At the PBE+D3(BJ) level, Se (space group No. 152) ((0001) in-plane biaxial strain of +2%) (remark: doubtful) shows an average ε∞ of 18.10. Experimentally, unstrained Se (trigonal, P3121) has an electronic permittivity of 12 (along c, far-infrared reflectivity).
According to DFT-PBE, Ga2AlP2As (space group No. 156) (remark: doubtful) has an average ε∞ of 10.66 and a static refractive index n(0) averaged over directions of 3.265.
According to DFT-PBEsol, ordered In0.5Al0.5N (space group No. 156) (remark: doubtful) has an average ε∞ of 6.410 and a static refractive index n(0) averaged over directions of 2.532.
According to DFT-PBEsol, Tl3AsS3 (space group No. 160) ((11-20) in-plane biaxial strain of +2%) (remark: doubtful) has an average ε∞ of 10.78 and a static refractive index n(0) averaged over directions of 3.283.
At the DFT (r2SCAN) level, Ga2AlPAs2 (space group No. 156) (+1.5% equibiaxial strain in (11-20), other strain components zero) (remark: doubtful) shows an average ε∞ of 10.01 and a static refractive index n(0) averaged over directions of 3.163.
According to DFT-PBEsol, MgCdSSe (space group P3m1) (-2.4% biaxial strain in the (10-10) plane) (remark: doubtful) has an average ε∞ of 5.684 and a static refractive index n(0) averaged over directions of 2.384.
According to DFT-PBE, ordered Sn0.25Ge0.5Si0.25O2 (space group No. 47) ((001) in-plane biaxial strain of +0.75%) (remark: doubtful) has an average ε∞ of 4.475 and a static refractive index n(0) averaged over directions of 2.115.
According to DFT-PBE, BaCaHfTiO6 (space group F-43m) has an average ε∞ of 5.359.